Computed values

With PBEsol, we obtain for CdTa2Mo (P4/mmm) a lowest optical phonon at the zone centre (negative if imaginary) of 98.76 cm⁻¹. With SevenNet-l3i5 (machine-learned potential), we obtain for Al2Fe3Mn (#164) a lowest optical phonon at the zone centre (negative if imaginary) of 100.3 cm⁻¹. With PET-OMat-S (machine-learned potential), we obtain for As2CuZr2 (#194) a lowest optical phonon at the zone centre (negative if imaginary) of 74.40 cm⁻¹. Calculations on Rb2GeClBr3 (Immm) with PBEsol yield a lowest optical phonon at the zone centre (negative if imaginary) of -29.28 cm⁻¹, a refractive index at 589 nm of 2.440, a refractive index at 193 nm of 1.748 and an extinction coefficient at 193 nm of 0.617. With PET-MAD-S 1.6 (machine-learned potential), we obtain for As2MgSn2 (#166) a lowest optical phonon at the zone centre (negative if imaginary) of 62.73 cm⁻¹. Calculations on beta-Mn2O7V2 (-0.8% biaxial strain parallel to (001)) with r2SCAN yield a lowest optical phonon at the zone centre (negative if imaginary) of 98.83 cm⁻¹. With PBEsol, we obtain for CaO4Te (#88) a lowest optical phonon at the zone centre (negative if imaginary) of 89.23 cm⁻¹, a mean electronic relative permittivity of 4.093, a long-wavelength refractive index (mean over directions) of 2.023 and a birefringence (extraordinary less ordinary index) of 0.014. With HSE06, we obtain for CrPt2 (Immm) (remark: not the ground state; doubtful) a lowest optical phonon at the zone centre (negative if imaginary) of 112.2 cm⁻¹.